DFT results

- reaction Ru(Me-amd)* + H* → Ru* + HMe-amd* on Ru(10-15), HMe-amd: N,N'-dimethylacetamidine, Me-amd: N,N'-dimethylacetamidinate: rev-vdW-DF2 (remark: the saddle is only one stage's, and another may be higher; DFT didn't follow the whole path) stretched Ru-N bond length in the TS geometry (bond breaking) 2.13 Å, d(N–H) at the transition state for the incipient bond 1.68 Å, magnitude of the imaginary frequency at the transition state in the rigid-slab approximation 782 cm-1, net adsorbate charge at the transition state from Bader analysis -0.49 e, zero-point vibrational energy correction to the forward reaction barrier -0.09 eV
- reaction Ru(Me-amd)* → Ru* + Me-amd* on Al-terminated RuAl(100), Me-amd: N,N'-dimethylacetamidinate: rev-vdW-DF2 stretched Ru-N bond length in the TS geometry (bond breaking) 2.43 Å, magnitude of the imaginary frequency at the transition state in the rigid-slab approximation 40 cm-1, net adsorbate charge at the transition state from Bader analysis -2.34 e, zero-point vibrational energy correction to the forward reaction barrier -0.05 eV